Compound & Theory & Remark & Result \\
\hline
orthorhombic GeSe(100)/orthorhombic Ag₂BaSnSe₄(001) interface & r2SCAN+rVV10 & - & work of interfacial separation 0.285 J/m²; shortest distance across the interface 3.09 Å; interface dipole -0.123 eV \\
I4/mmm In(101) on F-43m GaSb(110), fit 3 & r2SCAN+rVV10 & this method failed a lab check: work of separation & work of interfacial separation 0.770 J/m² \\
R$\bar{3}$c Ni$_3$C(01$\bar{1}$2) deposited on P4$_2$/mnm TiO$_2$(100) & r2SCAN+rVV10 & this method failed a lab check: work of separation & work of interfacial separation 1.58 J/m² \\
P6$_3$mc GaN(10$\bar{1}$0) deposited on Pnma NdBO$_3$(101) & r2SCAN+rVV10 & - & work of interfacial separation 1.17 J/m²; shortest distance across the interface 1.93 Å; interface dipole 1.13 eV \\